Computed values

Q: What does r2SCAN+SOC give for the (001) face of Ta$_{3}$Nb$_{8}$ (C2/m) (12.4 Å film) (remark: doubtful: it includes the strain energy of another functional's geometry)?
A: The surface energy γ is 2.67 J m-2.

Task: estimate the r²SCAN result for the (110) face of Li$_{2}$MgIn (Fm$\bar{3}$m) (7.0 Å film).
Answer: work function 3.74 eV

Q: What does r²SCAN give for Ca$_{4}$NBiSe (Cmcm)?
A: The cell parameter a is 6.700 Å, the b is 15.67 Å and the unit-cell edge length c is 6.725 Å.

Q: What does optPBE-vdW give for the (100) face of SrAgZn$_{2}$In (Imm2) (8.7 Å film) (remark: doubtful: it includes the strain energy of another functional's geometry)?
A: The surface energy γ is 0.76 J m-2.

Q: What does PBEsol give for FeTaNbO$_{6}$ (Cm)?
A: The total magnetic moment per atom is 0.44 μB per atom.

Task: estimate the HSE06 result for Ga$_{\mathrm{Zn}}$ in ordered Mg$_{0.75}$Zn$_{0.25}$O (Imm2) (1 in 4) (remark: doubtful: it includes the strain energy of another functional's geometry).
Answer: energy of substitution 1.23 eV

Task: estimate the PET-OMat-S (machine-learned potential) result for Cd$_{4}$HgSSe$_{4}$ (Imm2).
Answer: formation enthalpy -0.53 eV/atom

Q: What does r²SCAN give for the (11$\bar{2}$0) face of MgZr$_{3}$Rh$_{4}$ (R$\bar{3}$m) (6.8 Å film)?
A: The surface energy γ is 1.61 J m-2.